Relaxed structures from a DFT study of a Ga vacancy near the interface of HfO2 on GaN(0001)

They can include metastable forms and reference structures, such as a clean host or a free molecule. Learned potentials proposed many of the starting structures, and made any amorphous part.

A periodic cell (Ga74H4Hf36N75O73, charge +3), relaxed in r2SCAN:
262
Lattice="11.4785 0 0 -0.4415 11.47 0 0.3635 -0.1144 23.3649" pbc="T T T"
N 8.902 2.586 0.041
N 6.722 0.41 0.069
N 0.577 1.61 0.108
N 5.758 3.388 0.065
N 10.964 4.721 0.148
N 4.883 6.372 0.133
N 10.273 7.862 0.075
N 0.993 10.256 0.106
N 2.549 3.989 0.155
N 1.852 7.034 0.209
N 7.015 8.613 0.204
N 4.168 9.33 0.207
N 3.649 0.983 0.303
N 8.014 5.624 0.254
N 9.33 10.924 0.301
Ga 4.356 4.563 0.735
Ga 0.558 8.437 0.706
Ga 8.835 9.065 0.689
Ga 2.797 10.592 0.73
Ga 8.479 0.833 0.784
Ga 5.382 1.619 0.834
Ga 10.691 2.906 0.764
Ga 7.532 3.778 0.767
Ga 1.24 5.269 0.831
Ga 9.834 6.11 0.818
Ga 5.852 10.071 0.822
Ga 2.24 2.201 0.888
Ga 6.641 6.841 0.95
Ga 3.568 7.605 0.93
Ga -0.338 11.396 0.947
N 8.465 0.738 2.746
N 7.566 3.791 2.744
N 4.439 4.55 2.736
N 0.51 8.374 2.718
N 8.889 9.117 2.699
N 2.733 10.657 2.73
N 5.37 1.516 2.776
N 2.261 2.229 2.823
N 10.666 2.977 2.763
N 1.346 5.298 2.795
N 9.772 6.081 2.777
N 5.834 9.957 2.775
N -0.378 11.407 2.849
N 6.667 6.832 2.855
N 3.581 7.599 2.86
Ga 6.707 0.253 3.412
Ga 3.608 0.959 3.399
Ga 0.494 1.728 3.448
Ga 8.893 2.51 3.393
Ga 5.794 3.3 3.382
Ga 2.689 4.026 3.386
Ga 11.066 4.769 3.397
Ga 8.021 5.554 3.416
Ga 4.898 6.301 3.427
Ga 1.785 7.085 3.395
Ga 10.214 7.876 3.365
Ga 7.141 8.652 3.383
Ga 4.067 9.42 3.371
Ga 0.981 10.134 3.384
Ga 9.312 10.889 3.389
N 5.797 3.264 5.349
N 10.198 7.848 5.348
N 7.142 8.621 5.348
N 4.06 9.396 5.328
N 0.952 10.129 5.345
N 6.699 0.204 5.363
N 3.599 0.957 5.363
N 0.494 1.722 5.401
N 8.881 2.492 5.365
N 2.701 4.013 5.362
N 11.082 4.772 5.385
N 8.018 5.541 5.377
N 4.924 6.305 5.402
N 1.802 7.068 5.412
N 9.327 10.888 5.354
Ga 3.605 7.633 5.889
Ga 8.462 0.696 5.994
Ga 5.373 1.467 5.978
Ga 2.269 2.223 5.99
Ga 10.636 2.986 6.01
Ga 7.557 3.759 6.002
Ga 4.462 4.5 5.963
Ga 1.369 5.246 5.965
Ga 9.774 6.069 5.999
Ga 6.722 6.847 5.955
Ga 0.456 8.379 5.956
Ga 8.889 9.123 6.024
Ga 5.82 9.885 5.99
Ga 2.716 10.632 5.974
Ga 11.093 11.391 5.981
N 5.379 1.445 7.932
N 3.598 7.612 7.898
N 5.825 9.838 7.937
N 2.702 10.588 7.908
N 11.106 11.37 7.942
N 8.472 0.665 7.953
N 2.272 2.236 7.956
N 10.636 2.98 7.985
N 7.538 3.75 7.972
N 4.461 4.525 7.952
N 9.764 6.056 7.975
N 6.704 6.839 7.953
N 0.468 8.336 7.968
N 8.903 9.102 7.998
N 1.389 5.252 8.06
Ga 4.927 6.326 8.248
Ga 1.83 7.079 8.166
Ga 3.598 0.899 8.493
Ga 0.499 1.678 8.548
Ga 6.706 0.139 8.562
Ga 8.849 2.445 8.574
Ga 5.761 3.232 8.595
Ga 11.043 4.765 8.588
Ga 7.989 5.535 8.586
Ga 0.956 10.12 8.6
Ga 9.36 10.885 8.639
Ga 2.761 3.97 8.661
Ga 10.192 7.824 8.662
Ga 7.14 8.614 8.665
Ga 4.064 9.39 8.655
N 3.588 0.856 10.396
N 6.744 0.075 10.519
N 0.472 1.644 10.509
N 8.813 2.423 10.546
N 5.713 3.172 10.525
N 7.993 5.497 10.527
N 4.608 6.561 10.458
N 4.084 9.368 10.523
N 0.946 10.047 10.547
N 11.037 4.716 10.602
N 10.195 7.794 10.633
N 7.193 8.623 10.636
N 9.394 10.914 10.618
N 2.759 3.907 10.681
Ga 5.38 1.271 10.98
Ga 2.253 2.027 11.038
Ga 10.592 2.889 11.04
Ga 7.457 3.714 11.06
Ga 1.343 5.053 11.078
Ga 2.76 10.522 11.125
Ga 8.427 0.622 11.2
Ga 9.758 6.007 11.286
Ga 0.388 8.398 11.325
Ga 5.737 9.811 11.282
Ga 11.156 11.358 11.303
N 4.074 6.306 11.381
Ga 8.941 9.192 11.358
Ga 7.279 6.96 11.507
O 1.372 6.738 11.734
Ga 4.387 3.517 11.928
O 5.058 1.756 12.739
O 2.453 2.195 12.87
O 10.555 2.825 12.9
O 7.396 3.666 12.917
O 6.217 6.858 12.937
H 8.912 9.247 12.915
O 2.587 10.984 12.898
O 8.901 6.344 12.969
O 0.379 0.112 13.149
O 8.256 0.671 13.124
O 0.476 8.771 13.147
O 5.689 10.051 13.148
O 4.663 4.426 13.448
O 3.285 8.08 13.431
Hf 1.591 7.194 13.846
Hf 8.787 2.525 13.91
Hf 0.719 2.033 13.957
Hf 3.905 0.879 14.136
Hf 6.652 5.224 14.166
Hf 5.061 8.147 14.243
Hf 1.254 10.257 14.391
O 11.434 5.971 14.469
Hf 6.963 11.001 14.656
O 1.518 3.648 14.795
O 5.051 6.289 14.946
O 8.745 4.27 14.95
Hf 9.502 6.318 14.977
O 6.87 8.963 14.955
O 1.971 0.975 15.187
O 3.104 10.58 15.266
O 5.693 0.407 15.446
O 10.454 1.964 15.355
Hf 3.921 4.564 15.402
O 2.46 6.036 15.358
O 1.387 8.354 15.528
O 7.843 1.836 15.63
O 4.134 2.417 15.63
O 7.556 6.452 15.723
O 5.984 4.152 15.833
O -0.086 10.334 15.859
O 8.584 10.691 15.883
Hf 0.712 4.904 16.135
O 9.74 7.991 16.201
O 4.252 8.471 16.234
Hf 10.616 0.235 16.677
O 10.032 5.295 16.681
Hf 7.775 8.668 16.698
Hf 6.081 2.174 16.762
Hf 9.319 3.208 16.869
Hf 4.301 10.444 16.887
Hf 2.861 7.233 17.048
Hf 2.571 1.974 17.06
O 2.509 4.115 17.051
O 6.335 10.136 17.115
O 4.436 5.649 17.208
Hf 0.002 8.677 17.196
O 0.752 6.542 17.382
O 11.37 3.673 17.528
Hf 6.614 5.497 17.517
O 0.821 1.246 17.601
O 7.502 3.519 17.636
O 3.507 0.379 17.86
O 9.762 1.561 18.019
O 6.715 7.495 18.039
O 1.968 8.906 17.984
O 4.343 2.712 18.248
O 10.592 10.285 18.169
O 6.098 0.812 18.275
O 8.473 5.918 18.617
Hf 10.462 5.697 18.699
O 8.249 9.45 18.678
Hf 3.627 4.604 18.855
O 4.492 9.801 18.862
O 3.005 6.64 19.038
O 10.661 7.702 19.063
Hf 11.486 2.373 19.178
Hf 6.46 10.48 19.18
O 5.713 4.864 19.257
O 1.925 3.248 19.381
O 10.059 3.867 19.558
Hf 4.38 1.017 19.726
Hf 7.95 7.535 19.813
Hf 2.9 8.937 19.777
Hf 9.704 10.475 19.951
O 11.471 0.598 20.261
O 8.426 0.159 20.383
O 6.519 8.911 20.512
O 2.542 10.739 20.506
O 5.591 2.437 20.726
O 5.834 0.006 20.755
O 9.9 6.024 20.944
O 1.462 7.968 20.938
O 3.798 4.669 20.992
O 9.127 8.727 20.992
O 2.853 1.612 21.135
O 1.192 5.286 21.061
O 4.073 7.867 21.069
O 7.914 3.461 21.227
Hf 6.077 4.37 21.179
O 6.877 6.4 21.185
O 11.24 9.871 21.194
O 11.507 2.879 21.273
Hf 10.932 7.809 21.275
Hf 7.188 1.331 21.5
Hf 1.961 3.418 21.529
Hf 2.674 6.451 21.538
Hf 1.463 -0.026 21.591
Hf 9.913 4.048 21.607
Hf 5.787 8 22.095
H 8.232 5.767 22.636
H 3.986 0.987 22.654
H 9.779 10.828 22.652

A periodic cell (Ga74H4Hf36N75O73, charge +1, net moment 2 μB), relaxed in r2SCAN:
262
Lattice="11.4785 0 0 -0.4415 11.47 0 0.3635 -0.1144 23.3649" pbc="T T T"
N 8.894 2.576 0.029
N 6.714 0.408 0.081
N 0.56 1.594 0.117
N 5.761 3.377 0.053
N 2.542 3.986 0.124
N 10.946 4.718 0.133
N 4.87 6.374 0.127
N 10.259 7.859 0.089
N 0.982 10.249 0.117
N 1.837 7.028 0.188
N 7.003 8.617 0.208
N 4.154 9.332 0.204
N 3.636 0.98 0.3
N 7.999 5.626 0.257
N 9.319 10.918 0.31
Ga 4.352 4.557 0.714
Ga 0.547 8.431 0.713
Ga 8.822 9.062 0.702
Ga 2.782 10.59 0.737
Ga 8.471 0.828 0.789
Ga 5.37 1.617 0.833
Ga 10.681 2.901 0.755
Ga 7.53 3.777 0.759
Ga 1.229 5.261 0.809
Ga 9.819 6.103 0.818
Ga 5.837 10.071 0.828
Ga 2.224 2.204 0.875
Ga 6.627 6.841 0.944
Ga 3.55 7.603 0.919
Ga -0.348 11.387 0.958
N 8.452 0.741 2.748
N 7.553 3.792 2.736
N 4.421 4.549 2.713
N 0.497 8.376 2.718
N 8.873 9.118 2.709
N 2.713 10.658 2.735
N 5.351 1.519 2.771
N 2.244 2.234 2.811
N 10.652 2.979 2.755
N 1.33 5.3 2.775
N 9.757 6.082 2.776
N 6.65 6.834 2.845
N 3.562 7.603 2.841
N 5.814 9.958 2.779
N -0.392 11.405 2.859
Ga 6.69 0.259 3.41
Ga 3.587 0.962 3.399
Ga 0.479 1.73 3.45
Ga 8.88 2.514 3.395
Ga 5.776 3.306 3.376
Ga 2.672 4.032 3.386
Ga 11.054 4.772 3.398
Ga 8.001 5.558 3.417
Ga 4.877 6.303 3.414
Ga 1.773 7.085 3.401
Ga 10.204 7.876 3.374
Ga 7.121 8.65 3.392
Ga 4.044 9.417 3.381
Ga 0.964 10.131 3.405
Ga 9.296 10.892 3.401
N 5.775 3.274 5.335
N 4.029 9.398 5.33
N 6.678 0.221 5.351
N 3.574 0.962 5.356
N 0.474 1.726 5.399
N 8.867 2.499 5.362
N 2.672 4.024 5.357
N 11.061 4.783 5.379
N 7.991 5.552 5.37
N 4.898 6.306 5.362
N 1.791 7.078 5.395
N 10.191 7.855 5.353
N 7.117 8.623 5.351
N 0.927 10.128 5.366
N 9.308 10.896 5.359
Ga 3.598 7.622 5.923
Ga 8.439 0.705 6.002
Ga 5.346 1.479 5.974
Ga 2.249 2.232 5.996
Ga 10.623 2.997 6.018
Ga 7.536 3.767 5.995
Ga 4.442 4.52 5.971
Ga 1.347 5.275 5.98
Ga 9.747 6.078 6.001
Ga 6.671 6.843 5.972
Ga 0.455 8.368 5.996
Ga 8.872 9.125 6.022
Ga 5.791 9.902 5.978
Ga 2.693 10.642 5.995
Ga 11.073 11.399 6.004
N 5.347 1.458 7.916
N 4.428 4.511 7.923
N 6.659 6.843 7.938
N 3.615 7.607 7.889
N 5.787 9.885 7.907
N 2.668 10.616 7.927
N 8.446 0.68 7.954
N 2.245 2.238 7.955
N 10.623 2.995 7.987
N 7.52 3.757 7.956
N 1.344 5.284 8.039
N 9.726 6.075 7.968
N 0.464 8.325 8.012
N 8.888 9.115 7.984
N 11.078 11.388 7.963
Ga 1.866 7.094 8.291
Ga 3.585 0.923 8.541
Ga 4.898 6.291 8.465
Ga 6.666 0.175 8.579
Ga 0.486 1.695 8.586
Ga 8.836 2.459 8.575
Ga 5.739 3.232 8.575
Ga 2.704 3.994 8.611
Ga 10.997 4.791 8.605
Ga 7.955 5.551 8.576
Ga 7.097 8.648 8.595
Ga 4.038 9.396 8.645
Ga 0.924 10.127 8.627
Ga 10.158 7.832 8.692
Ga 9.328 10.892 8.655
N 3.583 0.928 10.446
N 6.695 0.184 10.513
N 0.486 1.697 10.55
N 8.811 2.454 10.541
N 5.694 3.219 10.519
N 7.857 5.554 10.522
N 4.765 6.189 10.482
N 7.066 8.663 10.533
N 4.047 9.461 10.502
N 2.656 4.005 10.619
N 10.935 4.791 10.599
N 0.894 10.067 10.572
N 9.345 10.898 10.627
N 3.599 6.762 10.675
N 10.097 7.818 10.663
Ga 1.262 5.184 11.019
Ga 5.34 1.399 11.133
Ga 2.296 2.136 11.101
Ga 10.587 2.948 11.052
Ga 7.453 3.737 11.053
Ga 6.577 6.916 11.075
Ga 2.714 10.575 11.13
Ga 8.402 0.645 11.185
Ga 5.697 9.912 11.23
Ga 8.779 9.143 11.347
Ga 11.11 11.392 11.311
Ga 4.425 4.374 11.4
Ga 9.554 6.071 11.357
Ga 0.275 8.444 11.388
O 1.149 6.766 11.854
O 5.407 1.312 12.945
O 2.511 2.092 12.926
O 10.562 2.835 12.91
O 7.441 3.664 12.913
O 6.307 6.936 12.877
H 8.758 9.213 12.902
O 2.571 10.934 12.92
O 8.33 0.65 13.106
O 8.942 6.143 13.139
O 5.741 9.978 13.105
O 0.359 0.121 13.158
O 4.628 4.442 13.227
O 0.437 8.807 13.207
O 3.29 8.045 13.414
Hf 8.8 2.508 13.91
Hf 1.58 7.213 13.867
Hf 0.739 2.039 13.951
Hf 3.934 0.881 14.1
Hf 6.762 5.305 14.062
Hf 5.095 8.142 14.147
Hf 1.235 10.292 14.405
O -0.003 5.989 14.562
Hf 6.935 11.029 14.595
O 1.536 3.704 14.699
O 5.108 6.268 14.855
O 8.824 4.207 15.017
O 6.821 8.997 14.999
Hf 9.552 6.257 15.053
Hf 3.975 4.547 15.226
O 1.872 0.991 15.257
O 2.515 6.038 15.342
O 3.072 10.622 15.291
O 10.448 1.906 15.354
O 5.704 0.347 15.539
O 7.827 1.791 15.601
O 4.136 2.403 15.607
O 1.414 8.358 15.561
O 6.015 4.129 15.705
O 7.578 6.431 15.716
O -0.131 10.278 15.862
O 8.549 10.689 15.889
Hf 0.779 4.871 16.149
O 4.263 8.461 16.204
O 9.744 7.967 16.27
Hf 10.621 0.214 16.663
Hf 6.082 2.168 16.729
Hf 7.778 8.712 16.696
O 10.077 5.233 16.773
Hf 9.356 3.181 16.872
Hf 4.293 10.412 16.881
O 2.574 4.107 16.993
Hf 2.894 7.231 17.01
Hf 2.552 1.966 17.06
O 4.491 5.636 17.144
Hf 0.017 8.668 17.205
O 6.312 10.106 17.199
O 11.471 3.493 17.389
Hf 6.624 5.492 17.435
O 0.767 6.521 17.41
O 7.507 3.535 17.591
O 0.86 1.119 17.676
O 3.542 0.397 17.852
O 9.773 1.517 18.034
O 6.723 7.487 18.011
O 2.002 8.91 17.976
O 4.379 2.713 18.231
O 10.588 10.261 18.184
O 6.159 0.863 18.322
O 8.489 5.941 18.646
Hf 10.476 5.752 18.729
O 8.243 9.461 18.701
Hf 3.675 4.608 18.787
O 4.475 9.874 18.907
O 3.051 6.639 19.008
Hf 11.516 2.326 19.141
O 10.696 7.732 19.103
O 5.744 4.879 19.224
Hf 6.463 10.516 19.199
O 1.96 3.222 19.32
O 10.126 3.869 19.487
Hf 4.413 1.02 19.696
Hf 7.908 7.554 19.789
Hf 2.904 8.939 19.769
Hf 9.701 10.467 19.956
O 11.46 0.589 20.283
O 8.436 0.168 20.419
O 6.492 8.924 20.516
O 2.508 10.718 20.52
O 5.607 2.454 20.713
O 5.835 0.028 20.793
O 1.459 7.959 20.928
O 3.818 4.669 20.952
O 1.21 5.271 21.012
O 9.949 5.998 20.963
O 9.112 8.707 20.992
O 2.87 1.599 21.123
Hf 6.093 4.382 21.127
O 4.071 7.861 21.066
O 11.55 2.874 21.245
O 7.943 3.48 21.202
O 6.871 6.414 21.186
O 11.22 9.871 21.231
Hf 10.927 7.818 21.289
Hf 7.192 1.35 21.516
Hf 2.009 3.416 21.465
Hf 2.676 6.445 21.513
Hf 1.453 -0.026 21.6
Hf 9.951 4.032 21.565
Hf 5.779 8.007 22.098
H 3.981 0.973 22.649
H 8.234 5.752 22.634
H 9.773 10.82 22.663

A periodic cell (Ga74H4Hf36N75O73, charge +1, net moment 2 μB), relaxed in r2SCAN:
262
Lattice="11.4785 0 0 -0.4415 11.47 0 0.3635 -0.1144 23.3649" pbc="T T T"
N 8.895 2.592 0.037
N 6.716 0.421 0.079
N 0.567 1.617 0.115
N 5.756 3.401 0.059
N 2.543 4.001 0.134
N 10.949 4.729 0.14
N 4.869 6.389 0.136
N 10.264 7.869 0.082
N 0.984 10.264 0.111
N 1.84 7.041 0.194
N 7.004 8.628 0.204
N 4.155 9.344 0.199
N 3.64 0.998 0.298
N 7.999 5.637 0.256
N 9.322 10.935 0.298
Ga 4.349 4.576 0.724
Ga 0.55 8.444 0.706
Ga 8.827 9.076 0.685
Ga 2.787 10.607 0.73
Ga 8.472 0.844 0.789
Ga 5.373 1.636 0.83
Ga 10.682 2.916 0.76
Ga 7.527 3.791 0.763
Ga 1.229 5.276 0.815
Ga 9.82 6.115 0.814
Ga 5.838 10.083 0.82
Ga 2.229 2.219 0.882
Ga 6.63 6.854 0.947
Ga 3.551 7.62 0.921
Ga -0.346 11.407 0.948
N 8.451 0.758 2.747
N 7.551 3.807 2.738
N 4.421 4.568 2.72
N 0.497 8.393 2.712
N 8.875 9.137 2.694
N 2.717 10.677 2.727
N 5.353 1.539 2.769
N 2.247 2.251 2.816
N 10.651 2.994 2.758
N 1.331 5.315 2.781
N 9.757 6.098 2.771
N 6.652 6.851 2.846
N 3.562 7.621 2.845
N 5.815 9.977 2.772
N -0.392 11.424 2.849
Ga 6.689 0.276 3.409
Ga 3.592 0.979 3.399
Ga 0.479 1.747 3.448
Ga 8.877 2.531 3.397
Ga 5.775 3.325 3.382
Ga 2.674 4.048 3.39
Ga 11.052 4.787 3.394
Ga 8.003 5.573 3.414
Ga 4.878 6.321 3.418
Ga 1.771 7.102 3.397
Ga 10.201 7.893 3.36
Ga 7.123 8.672 3.382
Ga 4.046 9.436 3.376
Ga 0.966 10.152 3.392
Ga 9.298 10.909 3.392
N 5.771 3.297 5.341
N 10.184 7.872 5.336
N 7.119 8.649 5.337
N 4.032 9.417 5.325
N 9.309 10.916 5.349
N 6.675 0.24 5.353
N 3.578 0.981 5.356
N 0.475 1.746 5.396
N 8.862 2.518 5.364
N 2.678 4.04 5.36
N 11.059 4.796 5.375
N 7.994 5.565 5.365
N 4.9 6.329 5.368
N 1.784 7.094 5.396
N 0.931 10.153 5.35
Ga 3.595 7.645 5.911
Ga 8.439 0.721 5.998
Ga 5.347 1.503 5.981
Ga 2.251 2.247 5.995
Ga 10.619 3.012 6.016
Ga 7.531 3.786 6.002
Ga 4.443 4.545 5.986
Ga 1.343 5.28 5.968
Ga 9.748 6.096 5.994
Ga 6.684 6.869 5.96
Ga 0.441 8.398 5.967
Ga 8.872 9.146 6.012
Ga 5.792 9.919 5.979
Ga 2.696 10.661 5.99
Ga 11.074 11.418 5.994
N 8.446 0.695 7.949
N 5.349 1.491 7.926
N 4.424 4.557 7.945
N 6.684 6.876 7.909
N 3.58 7.634 7.884
N 5.786 9.896 7.911
N 2.674 10.632 7.921
N 11.082 11.404 7.95
N 2.246 2.252 7.952
N 10.618 3.008 7.985
N 7.509 3.776 7.966
N 1.341 5.293 8.037
N 9.735 6.091 7.957
N 0.445 8.36 7.976
N 8.896 9.137 7.972
Ga 1.823 7.114 8.193
Ga 4.91 6.36 8.435
Ga 3.588 0.938 8.536
Ga 6.665 0.192 8.575
Ga 0.483 1.708 8.576
Ga 8.827 2.475 8.575
Ga 5.723 3.272 8.605
Ga 2.707 4.005 8.62
Ga 10.995 4.801 8.599
Ga 7.959 5.574 8.568
Ga 7.113 8.668 8.598
Ga 0.93 10.148 8.614
Ga 9.334 10.91 8.646
Ga 10.161 7.85 8.678
Ga 4.035 9.406 8.653
N 5.047 6.538 10.338
N 3.593 0.922 10.441
N 6.694 0.187 10.506
N 0.466 1.68 10.537
N 8.796 2.463 10.539
N 7.937 5.554 10.512
N 7.153 8.717 10.541
N 4.05 9.433 10.51
N 5.663 3.258 10.559
N 2.609 3.937 10.618
N 10.947 4.779 10.597
N 10.148 7.822 10.647
N 0.915 10.075 10.557
N 9.362 10.922 10.616
Ga 10.577 2.937 11.049
Ga 1.254 5.141 11.027
Ga 5.348 1.403 11.13
Ga 2.267 2.084 11.088
Ga 7.445 3.763 11.053
N 4.161 6.142 11.15
Ga 6.768 6.966 11.118
Ga 2.736 10.572 11.126
Ga 8.402 0.649 11.176
Ga 5.711 9.898 11.215
Ga 9.617 6.07 11.342
Ga 8.85 9.176 11.35
Ga 11.119 11.384 11.306
Ga 0.336 8.432 11.354
Ga 4.319 4.246 11.565
O 1.313 6.779 11.758
O 5.42 1.27 12.942
O 2.517 2.084 12.914
O 10.575 2.825 12.908
O 7.455 3.655 12.908
O 6.363 6.877 12.897
H 8.844 9.229 12.906
O 2.578 10.931 12.917
O 8.339 0.645 13.099
O 9.02 6.161 13.11
O 5.777 9.94 13.091
O 0.371 0.101 13.153
O 0.466 8.77 13.18
O 4.662 4.249 13.365
O 3.297 8.092 13.461
Hf 1.612 7.191 13.846
Hf 8.812 2.497 13.904
Hf 0.751 2.017 13.95
Hf 3.945 0.866 14.104
Hf 6.74 5.238 14.103
Hf 5.125 8.101 14.137
Hf 1.257 10.258 14.395
O 0.008 5.975 14.542
Hf 6.944 11.002 14.577
O 1.549 3.675 14.714
O 5.077 6.225 14.831
O 8.797 4.206 15.006
Hf 9.549 6.258 15.029
O 6.822 8.976 15.006
O 1.888 0.971 15.252
Hf 3.966 4.507 15.296
O 2.512 6.013 15.344
O 3.086 10.607 15.29
O 10.459 1.906 15.352
O 5.727 0.318 15.537
O 1.415 8.333 15.546
O 7.838 1.793 15.603
O 4.157 2.359 15.643
O 7.57 6.415 15.72
O 6.014 4.114 15.779
O -0.115 10.271 15.852
O 8.554 10.679 15.88
Hf 0.773 4.86 16.14
O 4.278 8.434 16.206
O 9.746 7.961 16.256
Hf 10.623 0.199 16.656
Hf 6.105 2.136 16.743
O 10.073 5.232 16.747
Hf 7.777 8.683 16.705
Hf 9.354 3.171 16.867
Hf 4.307 10.382 16.878
O 2.562 4.074 17.011
Hf 2.9 7.212 17.01
Hf 2.569 1.927 17.064
O 4.482 5.627 17.163
Hf 0.021 8.651 17.191
O 6.325 10.084 17.207
O 11.448 3.523 17.424
O 0.771 6.505 17.401
Hf 6.638 5.466 17.469
O 7.525 3.504 17.62
O 0.858 1.132 17.672
O 3.546 0.356 17.859
O 9.777 1.508 18.026
O 6.731 7.466 18.03
O 2.006 8.893 17.966
O 10.6 10.25 18.174
O 6.162 0.842 18.332
O 4.349 2.681 18.27
O 8.495 5.916 18.636
Hf 10.484 5.72 18.709
O 8.259 9.436 18.7
Hf 3.662 4.589 18.806
O 4.487 9.84 18.905
O 3.041 6.625 19.018
O 10.698 7.704 19.092
Hf 11.508 2.328 19.151
O 5.736 4.846 19.235
Hf 6.473 10.487 19.203
O 1.928 3.253 19.356
O 10.11 3.861 19.505
Hf 4.408 0.99 19.707
Hf 7.933 7.525 19.803
Hf 2.906 8.923 19.762
Hf 9.713 10.451 19.949
O 11.463 0.582 20.282
O 8.445 0.147 20.413
O 6.513 8.9 20.516
O 2.524 10.713 20.512
O 5.6 2.427 20.736
O 5.843 0 20.794
O 1.469 7.954 20.93
O 3.809 4.66 20.964
O 9.92 6.001 20.957
O 9.128 8.701 20.995
O 2.856 1.596 21.116
Hf 6.086 4.357 21.146
O 1.193 5.28 21.051
O 4.076 7.855 21.066
O 7.935 3.46 21.205
O 6.869 6.394 21.191
O 11.24 9.854 21.209
O 11.526 2.868 21.258
Hf 10.939 7.799 21.279
Hf 7.198 1.327 21.505
Hf 1.981 3.411 21.487
Hf 2.681 6.437 21.522
Hf 1.462 -0.036 21.589
Hf 9.934 4.033 21.573
Hf 5.781 8 22.096
H 3.979 0.998 22.648
H 8.227 5.763 22.634
H 9.767 10.851 22.65
